| crystal | space group | case | experimental value | functional | result |
|---|---|---|---|---|---|
| RbTiF3 | Pm-3m | - | - | r²SCAN | density 4.14 g/cm³; energy above competing phases 80 meV/atom; cohesive energy 4.75 eV/atom |
| ScAg2Ga | Fm-3m | - | - | r²SCAN | density 7.82 g/cm³; energy above competing phases 69 meV/atom; cohesive energy 3.44 eV/atom; states at Fermi level 0.35 per eV per atom |
| Cs2NaPdCl6 | I4/mmm | - | - | r2SCAN+rVV10 | density 3.70 g/cm³; energy above competing phases 30 meV/atom; cohesive energy 3.19 eV/atom |
| Ba2FeO4 | P21/c | - | - | r²SCAN | density 5.54 g/cm³; cohesive energy 5.31 eV/atom |
| BaGe2 | P6/mmm | - | BaGe2 (orthorhombic BaSi2 type, Pnma): density 5.14 g/cm³ | r²SCAN | density 5.52 g/cm³; energy above competing phases 94 meV/atom; cohesive energy 3.80 eV/atom; states at Fermi level 0.47 per eV per atom |
| manganese cobalt antimonide MnCoSb | P-43m, #215 | - | - | r²SCAN | density 7.75 g/cm³; energy above competing phases 33 meV/atom; cohesive energy 3.66 eV/atom; states at Fermi level 0.44 per eV per atom |
| GdRhO3 | Cmcm | - | - | r²SCAN | density 8.95 g/cm³; energy above competing phases 32 meV/atom; cohesive energy 5.95 eV/atom |
| CsMn2F6 | Imma | - | - | r2SCAN+U | density 3.97 g/cm³; energy above competing phases -11 meV/atom |
| LaSeI | Pmmn | - | - | GGA-PBE | density 4.10 g/cm³; energy above competing phases 5 meV/atom; cohesive energy 4.54 eV/atom |
| sodium ruthenium oxide NaRuO2 | C2/m, #12 | - | - | r2SCAN+rVV10 | density 6.09 g/cm³; energy above competing phases 59 meV/atom; cohesive energy 4.73 eV/atom; states at Fermi level 0.11 per eV per atom |
| tin antimonide SnSb3 | P-4m2, #115 | - | - | r²SCAN | density 6.96 g/cm³; energy above competing phases 138 meV/atom; cohesive energy 2.59 eV/atom; states at Fermi level 0.51 per eV per atom |
| Ra2FeRuO6 | R-3m | - | - | r2SCAN+U | density 8.21 g/cm³; energy above competing phases -39 meV/atom |
| magnesium manganese oxide Mg2MnO3 | Cmc21, #36 | - | - | r2SCAN+U | density 3.40 g/cm³; energy above competing phases 82 meV/atom |
| cesium molybdenum selenide Cs3Mo3Se4 | P63/m, #176 | - | - | r²SCAN | density 4.36 g/cm³; energy above competing phases 45 meV/atom; cohesive energy 3.86 eV/atom; states at Fermi level 0.04 per eV per atom |
| Sn2PI | R-3m | - | - | r²SCAN | density 5.56 g/cm³; energy above competing phases 125 meV/atom; cohesive energy 2.90 eV/atom; states at Fermi level 0.10 per eV per atom |
| calcium titanium technetium oxide Ca2TiTcO6 | P21/c, #14 | - | - | r2SCAN+U | density 4.69 g/cm³; energy above competing phases 3 meV/atom |
| SiF4 | I-43m, #217 | - | density 2.18 g/cm³ | PBE+D3 | density 2.05 g/cm³ |
| Ba2CoMoO6 | I4/mmm | - | - | r²SCAN | density 6.61 g/cm³; energy above competing phases 7 meV/atom; cohesive energy 5.65 eV/atom |
| Li5ON | R-3m | - | - | r²SCAN | density 1.85 g/cm³; energy above competing phases 25 meV/atom; cohesive energy 3.30 eV/atom |
| Hf-Co compound HfCo3 | Pm-3m, #221 | - | - | r²SCAN | density 11.61 g/cm³; energy above competing phases 156 meV/atom; cohesive energy 5.22 eV/atom; states at Fermi level 1.04 per eV per atom |
| potassium copper gold bromide K2CuAuBr6 | I4/m, #87 | NM calculation | - | r2SCAN+rVV10 | density 4.66 g/cm³; cohesive energy 2.85 eV/atom |
| manganese chromium nitride Mn2CrN4 | Fd-3m, #227 | - | - | r²SCAN | density 5.32 g/cm³; cohesive energy 4.60 eV/atom; states at Fermi level 0.308 per eV per atom |
| nickel aluminum silicide Ni2AlSi3 | P-4m2, #115 | - | - | r²SCAN | density 4.78 g/cm³; energy above competing phases -27 meV/atom; cohesive energy 4.96 eV/atom; states at Fermi level 0.17 per eV per atom |
| NaLaTc2O6 | Pmn21 | - | - | r²SCAN | density 6.32 g/cm³; energy above competing phases -33 meV/atom; cohesive energy 5.76 eV/atom |